Calculated properties

one Pb atom on free-standing monolayer 1H-WSe2 with two neighbouring empty Se columns, where it lands
functional: r²SCAN+rVV10
Bader charge of Pb: 0.49 e
Hirshfeld moment of Pb: 0.00 μB
net spin moment: 0.0 μB
shortest Pb-W distance: 2.91 Å